Q: What does r2SCAN+rVV10 give for orthorhombic antipolar Hf₀.₅Zr₀.₅O₂ (space group No. 61, Pbca) containing germanium on 6.25% of its cation sites (clamped to the polar phase's (001) plane at +1% biaxial strain, in its own lowest orientation, one quasi-random Hf15Zr15Ge2O64 cell) (remark: not checked against measurements)?
A: The energy difference from the polar Pca2_1 film, E − E_film(Pca2_1) is 22.3 meV per formula unit.

Task: estimate the PBEsol result for antipolar orthorhombic Pbca HfO₂ (clamped to the polar phase's (001) plane at +2% biaxial strain, in its own lowest orientation) (remark: not checked against measurements).
Answer: energy difference from the polar Pca2_1 film, E − E_film(Pca2_1) -23.6 meV per formula unit

Q: What does r2SCAN+rVV10 give for Ce-substituted HfO₂ (monoclinic, P21/c) with a Ce cation fraction of 6.25% (clamped to the polar phase's (001) plane at -3% biaxial strain, in its own lowest orientation, one quasi-random Hf30Ce2O64 cell) (remark: not checked against measurements)?
A: The energy difference from the polar Pca2_1 film, E − E_film(Pca2_1) is -18.3 meV per formula unit.

Q: What does r2SCAN give for Pca2₁ Hf₀.₅Zr₀.₅O₂ with 6.25% Gd on cation sites, compensated by vacancies on 1.56% of O sites (clamped to the polar phase's (001) plane at +1% biaxial strain, in its own lowest orientation, one quasi-random Hf15Zr15Gd2O63 cell) (remark: not checked against measurements)?
A: The energy difference from the polar Pca2_1 film, E − E_film(Pca2_1) is -5.4 meV per formula unit.

Q: What does r2SCAN give for Pca2₁ HfO₂ with 3.12% Mg on cation sites, compensated by vacancies on 1.56% of O sites (clamped to the polar phase's (111) plane at -2% biaxial strain, in its own lowest orientation, one quasi-random Hf31MgO63 cell) (remark: not checked against measurements)?
A: The energy difference from the polar Pca2_1 film, E − E_film(Pca2_1) is 0.0 meV per formula unit.

Task: estimate the LDA result for Pca2₁ ZrO₂ with 3.12% Mg on cation sites, compensated by vacancies on 1.56% of O sites (clamped to the polar phase's (111) plane at +2% biaxial strain, in its own lowest orientation, one quasi-random Zr31MgO63 cell) (remark: not checked against measurements).
Answer: energy difference from the polar Pca2_1 film, E − E_film(Pca2_1) 0.0 meV per formula unit

Task: estimate the r2SCAN+rVV10 result for orthorhombic antipolar ZrO₂ (space group No. 61, Pbca) containing germanium on 6.25% of its cation sites (clamped to the polar phase's (001) plane at -1% biaxial strain, in its own lowest orientation, one quasi-random Zr30Ge2O64 cell) (remark: not checked against measurements).
Answer: energy difference from the polar Pca2_1 film, E − E_film(Pca2_1) 6.7 meV per formula unit

Q: What does HSE06 on r2SCAN+rVV10 geometries give for monoclinic ZrO₂, space group P21/c, doped with gadolinium (6.25% of cation sites) and containing 1.56% compensating oxygen vacancies (clamped to the polar phase's (001) plane at +1% biaxial strain, in its own lowest orientation, one quasi-random Zr30Gd2O63 cell) (remark: not checked against measurements)?
A: The energy difference from the polar Pca2_1 film, E − E_film(Pca2_1) is -46.6 meV per formula unit.

Task: estimate the r2SCAN result for monoclinic Hf₀.₅Zr₀.₅O₂, space group P21/c, doped with calcium (3.12% of cation sites) and containing 1.56% compensating oxygen vacancies (clamped to the polar phase's (111) plane at +2% biaxial strain, in its own lowest orientation, one quasi-random Zr16Hf15CaO63 cell) (remark: not checked against measurements).
Answer: energy difference from the polar Pca2_1 film, E − E_film(Pca2_1) -10.8 meV per formula unit

Q: What does PBEsol give for monoclinic HfO₂, space group P21/c, doped with barium (3.12% of cation sites) and containing 1.56% compensating oxygen vacancies (clamped to the polar phase's (001) plane at 0% biaxial strain, in its own lowest orientation, one quasi-random Hf31BaO63 cell) (remark: not checked against measurements)?
A: The energy difference from the polar Pca2_1 film, E − E_film(Pca2_1) is -38.8 meV per formula unit.